wurtzite Al0.75Sc0.25N with In on 2.08% of the cation sites, stress-free, one quasi-random Al35Sc12InN48 cell
functional: LDA
remark: not checked against measurements
lattice constant a: 3.207 Å
c: 4.970 Å

zinc-blende SiGe [F-43m], B on Si's site next to a vacancy of Si, an ordered alloy, in its lowest form at each charge
functional: r2SCAN
remark: not checked against measurements
lowest eigenvalue of the elastic dipole tensor in charge state 0 (positive for lattice expansion): -18.1 eV
intermediate principal elastic dipole component, charge 0 (sign convention: positive = expansive): -11.3 eV
maximum eigenvalue of the elastic dipole tensor P_ij for q = 0 (positive = expansive): -8.2 eV

Si dangling bond (backed by two Si and one O) with added NH2 near the interface of HfO2 on Si(001), at a depth of 0.5 Å in Si, measured from interface 1 between its upper (001) face and HfO2
functional: HISS
remark: one site in one model; the site was built around H, so may be tight; a lower structure may be missing; not checked against measurements
binding energy with respect to a gas-phase NH2 radical, positive when bound, with charge q = 0 before and after: 4.08 eV
binding energy (positive if bound) relative to a free NH2 radical (Fermi level at the VBM of Si): 3.66 eV
binding energy (positive if bound) relative to a free NH2 radical (Fermi level at mid-gap of Si): 4.08 eV
binding energy (positive if bound) relative to a free NH2 radical (Fermi level at the CBM of Si): 4.04 eV

amorphous indium zinc oxide (2:1 In:Zn) with one O replaced by N, at an O site with original bond lengths of 2.09, 2.22 and 2.25 Å (In–O) and 2.47 Å (Zn–O)
functional: DD-PBE0
remark: a learned potential made the glass; not checked against measurements, and a related check on crystals missed; one site in one model; includes a lasting rearrangement of the glass
ΔE for filling V_O with ½N2 (q = 0 → -1, E_F = E_CBM, negative if favorable): 0.77 eV
ΔE for filling V_O with ½N2 (q = +2 → -1, E_F = E_CBM, negative if favorable): 1.71 eV

iridium [Fm-3m], antimony replacing iridium at the 60-degree (1/2)⟨110⟩ dislocation, b = 1/2⟨110⟩, ξ ∥ ⟨110⟩, (111) glide plane, defect repeated periodically every 8.1 Å along the line
functional: PBEsol
remark: the same calculation in r2SCAN missed its lab check in other metals
defect–dislocation binding energy, positive for attraction: 1.18 eV

CH3O(ads) → HCHO(ads) + H(ads) on tetragonal MoSi2(110) (Mo/Si termination)
functional: r2SCAN+rVV10//rev-vdW-DF2
remark: not checked against measurements
energy change of the surface reaction, each species adsorbed on its own: -0.12 eV

reaction of adsorbed W(OH)F4 with adsorbed H to form adsorbed WF4 and adsorbed H2O on the Si-terminated (112) surface of WSi2 in the tetragonal structure
functional: r2SCAN+rVV10//rev-vdW-DF2
remark: the same calculation in rev-vdW-DF2 missed its lab check; only an estimate, as no saddle converged
ΔE‡ from the separately adsorbed reactants: 2.64 eV

the gas-phase reaction SiEtCl3 → SiHCl3 + C2H4
functional: r2SCAN-D4//PBE0-D3(BJ)
remark: not checked against measurements
enthalpy of activation, ΔH‡, at T = 298 K for one step: 335.8 kJ mol⁻¹

surface reaction Al(CH3)3* + TiCl4* → Al(CH3)3Cl* + TiCl3* on the Al-terminated γ-TiAl(110) surface
functional: harmonic transition-state theory on RPBE//rev-vdW-DF2
remark: only an estimate, as no saddle converged; further bonds break past the saddle
log10 k_fwd (s⁻¹ per site, unit coverages) at 200 °C: -6.9
log10 k_fwd (s⁻¹ per site, unit coverages) at 300 °C: -3.7
log10 k_fwd (s⁻¹ per site, unit coverages) at 400 °C: -1.4

a-WO3 surface (4.1 OH nm⁻²) representing the native oxide of tungsten, reaction O-H* + Ru(tmm)(CO)3 → O-Ru(CO)3(tmm·H)* (Ru(tmm)(CO)3 = tricarbonyl(trimethylenemethane)ruthenium), 1.46 nm² periodic slab, gas held at 10 Pa
functional: transition-state theory on rev-vdW-DF2//r2SCAN+rVV10
remark: this method missed its lab check on sticking probabilities; one patch of a glass that a learned potential made
Arrhenius E_a of the reaction from the adsorbed state at 250 °C: 0.83 eV
log10 of the first-order rate constant for reaction of the adsorbed species, in s⁻¹, at 250 °C: 4.6
log10 of the rate constant of the reverse reaction in s⁻¹ at 250 °C: 2.8
lg(r_f / s⁻¹) per site, reverse reaction excluded, T = 250 °C: -3.8

Lu5Ni2In4 [Pbam], crystal structure from r2SCAN, cell edges c, a, b in order of increasing length
functional: HSE06
ballistic conductance per unit area across the (001) plane: 0.466 ×10¹⁵ S/m²
ballistic conductance per unit area across the (100) plane: 0.289 ×10¹⁵ S/m²
ballistic conductance per unit area across the (010) plane: 0.196 ×10¹⁵ S/m²
ballistic conductance per unit area across the (110) plane: 0.282 ×10¹⁵ S/m²
ballistic conductance per unit area across the (101) plane: 0.475 ×10¹⁵ S/m²
ballistic conductance per unit area across the (011) plane: 0.466 ×10¹⁵ S/m²

I atom transfer from adsorbed SiI2CH2CHCH2 to the Si-terminated CoSi2(111) surface, leaving SiICH2CHCH2*
functional: optB88-vdW//rev-vdW-DF2
remark: the same calculation in rev-vdW-DF2 missed its lab check
activation barrier relative to the adsorbed reactant: 0.18 eV

(2×1)-reconstructed Si(100) carrying one H on every dimer atom, etch step (*O)(*Si)(*SiH)SiH + HCl(g) → (*O)(*Si)SiHCl + *SiH2 (HCl breaking the Si-Si dimer bond; O inserted in one of its back bonds), simulation cell with a 1.18 nm² cross-section parallel to the surface
functional: transition-state theory on r2SCAN+rVV10
remark: this method missed its lab check on barriers
log10 r (r in s⁻¹ per free site) from the gas phase at 1 Torr, 25 °C: -17.1
log10 r (r in s⁻¹ per free site) from the gas phase at 1 Torr, 250 °C: -8.4
log10 r (r in s⁻¹ per free site) from the gas phase at 1 Torr, 600 °C: -3.6
lg(k/s⁻¹) at 25 °C, reactant already adsorbed: -12.0
lg(k/s⁻¹) at 250 °C, reactant already adsorbed: -1.4
lg(k/s⁻¹) at 600 °C, reactant already adsorbed: 4.2

isolated neutral Cs–W atom pair, lowest-energy electronic solution found
functional: scalar-relativistic r2SCAN
highest occupied orbital eigenvalue ε_H at 0.4 Å: -2.75 eV
highest occupied orbital eigenvalue ε_H at 0.45 Å: -5.26 eV
highest occupied orbital eigenvalue ε_H at 0.5 Å: -3.73 eV
highest occupied orbital eigenvalue ε_H at 0.6 Å: -1.94 eV
highest occupied orbital eigenvalue ε_H at 0.7 Å: -3.42 eV
highest occupied orbital eigenvalue ε_H at 0.8 Å: -3.61 eV

gas-phase dissociative ionization e⁻ + MoCpF2 → MoCpF + F⁺ + 2 e⁻
functional: ωB97M-V//ωB97X-D3(BJ)
remark: not checked against measurements; a ground state's spin is unsure
thermodynamic threshold (T = 0 K): 22.24 eV

clean ruthenium (0001) surface, RuO4 adsorbed on a full inhibitor layer of 1,3-dimethylimidazol-2-ylidene (bound by IMe → C5H7N2* + ½ H2; 3.8 per nm²), less one molecule per cell,, cell footprint 1.57 nm²
functional: r2SCAN+rVV10
remark: not checked against measurements
energy change on adsorption of the intact molecule (negative if bound): -4.93 eV